Calculated properties

Crystal; Symmetry; Theory; Remark; ΔE_f [eV atom⁻¹]
Co3NiSi8; Pmmm, No. 47; PET-OMat-S (machine-learned potential); -; -0.4
ordered Ti0.5Zr0.5C; P4/nmm, No. 129; r²SCAN; doubtful: it includes the strain energy of another functional's geometry; -1.0
CuRuCoNi; F-43m; vdW-DF-cx; doubtful: it includes the strain energy of another functional's geometry; 0.3
W2Sn2SSe7; Pm, No. 6; PBE+D3(BJ); -; -0.3
ordered Zr0.25Ti0.75Si; Cc, No. 9; GGA-PBEsol; doubtful: it includes the strain energy of another functional's geometry; -0.9
Pb2ZrTiO6; Pmm2, No. 25; GGA-PBE; -; -2.4
CrSe2; Pa-3, No. 205; MACE-MPA-0 (machine-learned potential); doubtful: it includes the strain energy of another functional's geometry; -0.4
ordered CdSe0.5Te0.5; P-3m1, No. 164; PBE+D3(BJ); doubtful: it includes the strain energy of another functional's geometry; -0.4